Computed values

Within DFT (r2SCAN), Mn6In2B (P-3m1, #164) is found to have a formation enthalpy of -0.1 eV per atom.
Within DFT (r2SCAN), Ir6Pd2B8Br3 (P-1, #2) is found to have a modulus of rigidity of 22 GPa and an E-modulus of 55 GPa.
Neutral V_Bi in BiInSe3 (R3m, #160) (Bi-rich regime) was studied in r2SCAN+rVV10, where its formation enthalpy equals 2.8 eV.
Y2Bi12PtRuO24 (R-3, #148) was studied in DFT (r2SCAN), where its calculated density equals 8.42 g/cm3, its E_hull (compound itself excluded from the hull) equals 84 meV/atom and its cohesive energy per atom equals 4.39 eV per atom.